r2SCAN+rVV10 gives the reaction Si-C + HCl → Si-Cl + H-C of one molecule with one Si-C bond in amorphous hydrogenated silicon carbonitride (a-SiCN:H) containing 39 at.% hydrogen (Si$_{36}$N$_{22}$C$_{28}$H$_{54}$ model) (at one 1.89 Å bond picked for a low transition state and for a low product, with the attacked Si bonded to 1 H, 1 N and 2 C, and the leaving C to 1 H and 3 Si at angles of 90°, 110° and 146° to the bond, before the molecule comes) (remark: the glass is a bond-switching model) a q$_{Bader}$(attacked Si) of 2.83 e and a q$_{Bader}$(leaving C) of -2.11 e.
r2SCAN+rVV10 predicts that the reaction Si-O + HCl → Si-Cl + H-O of one molecule with one Si-O bond in methyl-terminated OSG (SiCOH) with Me/Si ≈ 0.67 (Si$_{27}$C$_{18}$O$_{45}$H$_{54}$ cell) (representative site, bond length 1.62 Å, first shell of attacked Si: 3 O + 1 C, first shell of leaving O: 2 Si at 150° to the bond, transition-state value) (remark: the glass is a bond-switching model) has a q$_{Bader}$(attacked Si) of 3.06 e, a q$_{Bader}$(leaving O) of -1.48 e, a Bader charge q of the Cl from the incoming molecule of -0.75 e and a Bader effective charge of the H atom that undergoes transfer of 0.66 e.
r2SCAN+rVV10 gives the reaction Si-N + HF → Si-F + H-N of one molecule with one Si-N bond in amorphous hydrogenated silicon carbonitride (a-SiCN:H) containing 21 at.% hydrogen (Si$_{46}$N$_{32}$C$_{26}$H$_{28}$ model) (at one 1.73 Å bond picked as typical, with the attacked Si bonded to 2 N and 2 C, and the leaving N to 3 Si at angles of 121° and 122° to the bond, at the transition state) (remark: the glass is a bond-switching model; the highest of 2 saddles; the attacked bond doesn't fully break) a q$_{Bader}$(attacked Si) of 2.94 e, a q$_{Bader}$(leaving N) of -2.02 e, a Bader charge q of the F from the incoming molecule of -0.84 e and a Bader effective charge of the H atom that undergoes transfer of 0.46 e.
r2SCAN+rVV10 gives the reaction Si-N + H2 → Si-H + H-N of one molecule with one Si-N bond in SiBCN glass (H atomic fraction 8%, model stoichiometry Si$_{28}$B$_{24}$N$_{54}$C$_8$H$_{10}$) (at one 1.97 Å bond picked for a low transition state, with the attacked Si bonded to 4 N, and the leaving N to 1 B and 3 Si at angles of 82°, 106° and 126° to the bond, before the molecule comes) (remark: the glass is a bond-switching model) a q$_{Bader}$(attacked Si) of 3.05 e and a q$_{Bader}$(leaving N) of -2.27 e.
r2SCAN+rVV10 predicts that the reaction Si-C + H2 → Si-H + H-C of one molecule with one Si-C bond in Si$_{42}$C$_{10}$O$_{64}$ model of amorphous silicon oxycarbide containing 9 at.% carbon and no hydrogen (at one 1.89 Å bond picked as typical, with the attacked Si bonded to 3 O and 1 C, and the leaving C to 4 Si at angles of 107°, 114° and 117° to the bond, at the transition state) (remark: the glass is a bond-switching model; other bonds change too) has a q$_{Bader}$(attacked Si) of 3.16 e, a q$_{Bader}$(leaving C) of -2.44 e, a Bader charge of the molecule's attacking hydrogen of -0.48 e and a Bader effective charge of the H atom that undergoes transfer of 0.11 e.
r2SCAN+rVV10 predicts that the reaction Si-OH + NH3 → Si-NH2 + H2O of one molecule with one Si-OH bond in amorphous SiO$_2$ containing one OH for every six silicon atoms (simulated as Si$_{36}$O$_{75}$H$_6$) (at one 1.61 Å bond picked for a low transition state, with the attacked Si bonded to 4 O, and the leaving O to 1 H and 1 Si at an angle of 125° to the bond, in the product) (remark: the glass is a bond-switching model) has a q$_{Bader}$(attacked Si) of 3.23 e and a Bader charge q of the N from the incoming molecule of -1.68 e.
r2SCAN+rVV10 gives the reaction Si-O + HF → Si-F + H-O of one molecule with one Si-O bond in organosilicate glass (SiCOH) with one methyl group to three Si (modelled as Si30C10O55H30) (at one 1.64 Å bond picked for a low transition state, with the attacked Si bonded to 3 O and 1 C, and the leaving O to 2 Si at an angle of 124° to the bond, with the molecule beside it, before it reacts) (remark: the glass is a bond-switching model) a q$_{Bader}$(attacked Si) of 3.14 e, a q$_{Bader}$(leaving O) of -1.62 e, a Bader charge q of the F from the incoming molecule of -0.80 e and a Bader effective charge of the H atom that undergoes transfer of 0.75 e.
r2SCAN+rVV10 gives the reaction Si-O + HF → Si-F + H-O of one molecule with one Si-O bond in low-k organosilicate glass (SiCOH) with a 1:1 CH3:Si ratio (Si$_{22}$C$_{22}$O$_{33}$H$_{66}$ supercell) (at one 1.63 Å bond picked for a low product, with the attacked Si bonded to 3 O and 1 C, and the leaving O to 2 Si at an angle of 135° to the bond, with the molecule beside it, before it reacts) (remark: the glass is a bond-switching model) a q$_{Bader}$(attacked Si) of 3.14 e, a q$_{Bader}$(leaving O) of -1.62 e, a Bader charge q of the F from the incoming molecule of -0.81 e and a Bader effective charge of the H atom that undergoes transfer of 0.74 e.
r2SCAN+rVV10 gives the reaction Si-Si + NH3 → Si-NH2 + H-Si of one molecule with one Si-Si bond in glassy SiO_x at x = 1.5 (Si$_{44}$O$_{66}$ structural model) (at one 2.42 Å bond picked for a low transition state, with the attacked Si bonded to 2 O and 2 Si, and the leaving Si to 2 O and 2 Si at angles of 102°, 111° and 117° to the bond, in the product) (remark: the glass is a bond-switching model) a q$_{Bader}$(attacked Si) of 2.52 e, a q$_{Bader}$(leaving Si) of 2.36 e, a Bader charge q of the N from the incoming molecule of -1.69 e and a Bader effective charge of the H atom that undergoes transfer of -0.65 e.
r2SCAN+rVV10 predicts that the reaction Si-O + HF → Si-F + H-O of one molecule with one Si-O bond in amorphous SiOCN with 11% H (modelled as Si40O40N18C10H14) (at one 1.63 Å bond picked as typical, with the attacked Si bonded to 2 O, 1 N and 1 C, and the leaving O to 2 Si at an angle of 126° to the bond, in the product) (remark: the glass is a bond-switching model; the attacked bond doesn't fully break) has a q$_{Bader}$(attacked Si) of 3.10 e, a q$_{Bader}$(leaving O) of -1.55 e, a Bader charge q of the F from the incoming molecule of -0.86 e and a Bader effective charge of the H atom that undergoes transfer of 0.69 e.
r2SCAN+rVV10 predicts that the reaction Si-N + NH3 → Si-NH2 + H-N of one molecule with one Si-N bond in amorphous Si2N2O (at one 1.69 Å bond picked as typical, with the attacked Si bonded to 1 O and 3 N, and the leaving N to 3 Si at angles of 90° and 156° to the bond, in the product) (remark: a learned potential made the glass; other bonds change too; the attacked bond doesn't fully break) has a q$_{Bader}$(attacked Si) of 3.13 e, a q$_{Bader}$(leaving N) of -2.07 e, a Bader charge q of the N from the incoming molecule of -1.64 e and a Bader effective charge of the H atom that undergoes transfer of 0.48 e.
r2SCAN+rVV10 gives the reaction Si-O + HF → Si-F + H-O of one molecule with one Si-O bond in amorphous SiO2 (at one 1.63 Å bond picked as typical, with the attacked Si bonded to 4 O, and the leaving O to 2 Si at an angle of 128° to the bond, before the molecule comes) (remark: a learned potential made the glass) a q$_{Bader}$(attacked Si) of 3.26 e and a q$_{Bader}$(leaving O) of -1.64 e.
r2SCAN+rVV10 gives the reaction Si-CH3 + H2O → Si-OH + CH4 of one molecule with one Si-CH3 bond in amorphous Si$_{40}$C$_{44}$H$_{60}$ (SiC:H, [H] = 42 at.%) (at one 1.89 Å bond picked for a low product, with the attacked Si bonded to 3 C and 1 Si, and the leaving C to 3 H and 1 Si at angles of 107°, 107° and 119° to the bond, before the molecule comes) (remark: the glass is a bond-switching model) a q$_{Bader}$(attacked Si) of 2.02 e and a q$_{Bader}$(leaving C) of -0.74 e.
r2SCAN+rVV10 predicts that the reaction Si-H + H2O → Si-OH + H2 of one molecule with one Si-H bond in hydrogenated amorphous silicon nitride (a-SiN:H, 20 at.% H, Si$_{44}$N$_{62}$H$_{26}$ supercell) (at one 1.48 Å bond picked for a low product, with the attacked Si bonded to 1 H and 3 N, and the leaving H to 1 Si, before the molecule comes) (remark: the glass is a bond-switching model) has a q$_{Bader}$(attacked Si) of 3.00 e and a q$_{Bader}$(leaving H) of -0.68 e.
r2SCAN+rVV10 predicts that the reaction Si-H + H2O → Si-OH + H2 of one molecule with one Si-H bond in hydrogenated a-Si containing 10 atomic percent hydrogen (represented by H$_{12}$Si$_{108}$) (at one 1.49 Å bond picked as typical, with the attacked Si bonded to H at 1.49, H at 1.49, Si at 2.30 and Si at 2.30 Å, and the leaving H to 1 Si, in the product) (remark: a learned potential made the glass) has a q$_{Bader}$(attacked Si) of 1.54 e and a Bader charge q of the O from the incoming molecule of -1.47 e.